Li₂NiMn₂AlO₈ (P2₁, no. 4) / PBEsol+DMFT at 600 K, paramagnetic / largest instantaneous local magnetic moment along one axis from DMFT 3.16 Bohr magnetons / maximum single-axis long-lived local moment of the paramagnetic phase from DMFT 3.00 Bohr magnetons / paramagnetic bandgap Eg calculated with DMFT 0.5 eV
AsF (P1, no. 1) / r2SCAN+rVV10 / calculated direct band gap 0.58 eV